First-principles data

With GGA-PBEsol, we obtain for Mo at the Σ5 (310)[001] symmetric tilt grain boundary in fcc Cu (substituting for Cu, 1.24 solute atoms per nm²) (remark: the functionals differ on the solute's moment) a Mo solute magnetic moment of 0.00 μB.